Calculated properties

At the DD-PBE0 on HSE06 geometries level, interstitial C in monoclinic ZrO2 (P21/c) (charge +3, spin 1/2, about C1 symmetry, nucleus: Zr with 7 O at 2.03 to 2.25 Å and 1 C at 2.65 Å, 2.65 Å from the atom with the most spin) (remark: this charge is never the stable one; the isotropic part is numerically unsure by about 3 MHz; the isotropic part lacks core polarization) shows a ⁹¹Zr Fermi contact term A_iso of -9.94 MHz.